Simulation summary

According to r2SCAN, silver zinc phosphate in #4 has a m*_DOS (electrons) of 0.44 m0, an electron effective density of states (Nc) at 300 K of 7.3e+18 per cm³, an energy of the next conduction band above the lowest one of 2.05 eV, an effective hole mass of 13 m0, a hole DOS mass mdh of 13 m0 and a valence band effective density of states Nv at 300 K of 1.2e+21 per cm³.
According to r2SCAN+rVV10, yttrium oxide bromide in #166 has a m*_DOS (electrons) of 3.7 m0, an electron effective density of states (Nc) at 300 K of 1.8e+20 per cm³, an energy of the next conduction band above the lowest one of 1.44 eV, an effective hole mass of 2.1 m0, a hole DOS mass mdh of 4.2 m0 and a valence band effective density of states Nv at 300 K of 2.2e+20 per cm³.
At the r2SCAN+U+rVV10 level, TlSrMnCl6 in #147 shows a m*_DOS (electrons) of 2.1 m0, an electron effective density of states (Nc) at 300 K of 7.5e+19 per cm³, a ΔE to next CB (same spin) of 3.49 eV, an effective hole mass of 4.6 m0, a hole DOS mass mdh of 9.8 m0 and a valence band effective density of states Nv at 300 K of 7.7e+20 per cm³.
At the r2SCAN+rVV10 level, AuPaCl6 in #2 shows a m*_DOS (electrons) of 25 m0, an electron effective density of states (Nc) at 300 K of 3.2e+21 per cm³, an energy of the next conduction band above the lowest one of 0.20 eV, an effective hole mass of 3.5 m0, a hole DOS mass mdh of 6.3 m0 and a valence band effective density of states Nv at 300 K of 3.9e+20 per cm³.
At the r2SCAN+rVV10 level, Tl3Ce3PaS8 in #166 shows a m*_DOS (electrons) of 9.9 m0, an electron effective density of states (Nc) at 300 K of 7.8e+20 per cm³, a ΔE to next CB (same spin) of 0.01 eV, a hole DOS mass mdh of 11 m0, a valence band effective density of states Nv at 300 K of 8.7e+20 per cm³ and a separation of the two highest valence bands in the VBM spin channel of 0.22 eV.
According to r2SCAN, Tl2CaPbO6 in #146 has a m*_DOS (electrons) of 0.20 m0, an electron effective density of states (Nc) at 300 K of 2.2e+18 per cm³, an energy of the next conduction band above the lowest one of 3.53 eV, an effective hole mass of 6.7 m0, a hole DOS mass mdh of 13 m0 and a valence band effective density of states Nv at 300 K of 1.1e+21 per cm³.
According to r2SCAN, TeO3 in Pna21 has a m*_DOS (electrons) of 0.40 m0, an electron effective density of states (Nc) at 300 K of 6.4e+18 per cm³, an energy of the next conduction band above the lowest one of 1.22 eV, an effective hole mass of 5.1 m0, a hole DOS mass mdh of 11 m0 and a valence band effective density of states Nv at 300 K of 9.6e+20 per cm³.
At the r2SCAN+U level, MnGa2MoO8 in #65 shows a m*_DOS (electrons) of 0.92 m0, an electron effective density of states (Nc) at 300 K of 2.2e+19 per cm³, a ΔE to next CB (same spin) of 0.86 eV, an effective hole mass of 2.0 m0, a hole DOS mass mdh of 2.0 m0 and a valence band effective density of states Nv at 300 K of 7e+19 per cm³.
According to r2SCAN, Ag4Bi2O5 in #52 has a m*_DOS (electrons) of 2.4 m0, an electron effective density of states (Nc) at 300 K of 9.5e+19 per cm³, an energy of the next conduction band above the lowest one of 0.00 eV, an effective hole mass of 2.9 m0, a hole DOS mass mdh of 6.3 m0 and a valence band effective density of states Nv at 300 K of 3.9e+20 per cm³.
At the r2SCAN level, CsNO2 in P3121 shows a m*_DOS (electrons) of 12 m0, an electron effective density of states (Nc) at 300 K of 1e+21 per cm³, an energy of the next conduction band above the lowest one of 0.06 eV, an effective hole mass of 5.4 m0, a hole DOS mass mdh of 5.4 m0 and a valence band effective density of states Nv at 300 K of 3.1e+20 per cm³.
At the r2SCAN level, TlOs(SO4)2 in #12 shows a m*_DOS (electrons) of 17 m0, an electron effective density of states (Nc) at 300 K of 1.8e+21 per cm³, a ΔE to next CB (same spin) of 1.44 eV, an effective hole mass of 11 m0, a hole DOS mass mdh of 8.5 m0 and a valence band effective density of states Nv at 300 K of 6.2e+20 per cm³.
According to r2SCAN, wurtzite-stannite Cu2CdSiS4 has a m*_DOS (electrons) of 0.24 m0, an electron effective density of states (Nc) at 300 K of 2.9e+18 per cm³, an energy of the next conduction band above the lowest one of 0.63 eV, an effective hole mass of 1.2 m0, a hole DOS mass mdh of 1.4 m0 and a valence band effective density of states Nv at 300 K of 4.1e+19 per cm³.
According to r2SCAN+rVV10, C13H12N4O7 in P-1 has a m*_DOS (electrons) of 6.6 m0, an electron effective density of states (Nc) at 300 K of 4.3e+20 per cm³, an energy of the next conduction band above the lowest one of 0.00 eV, an effective hole mass of 27 m0, a hole DOS mass mdh of 9.5 m0 and a valence band effective density of states Nv at 300 K of 7.4e+20 per cm³.
According to r2SCAN+U, SrCrO(AsO4) in #15 has a m*_DOS (electrons) of 2.0 m0, an electron effective density of states (Nc) at 300 K of 7.3e+19 per cm³, a ΔE to next CB (same spin) of 0.17 eV, an effective hole mass of 3.4 m0, a hole DOS mass mdh of 9.4 m0 and a valence band effective density of states Nv at 300 K of 7.2e+20 per cm³.
According to r2SCAN+rVV10, C12H8Br2N4Ni in P-1 has a m*_DOS (electrons) of 3.2 m0, an electron effective density of states (Nc) at 300 K of 1.5e+20 per cm³, a ΔE to next CB (same spin) of 0.02 eV, an energy of the opposite-spin conduction band minimum above the CBM of 0.05 eV, an effective hole mass of 1.2 m0 and a hole DOS mass mdh of 2.2 m0.
According to r2SCAN, tripotassium hexafluorogallate in #14 has a m*_DOS (electrons) of 0.56 m0, an electron effective density of states (Nc) at 300 K of 1.1e+19 per cm³, an energy of the next conduction band above the lowest one of 1.68 eV, an effective hole mass of 42 m0, a hole DOS mass mdh of 28 m0 and a valence band effective density of states Nv at 300 K of 3.8e+21 per cm³.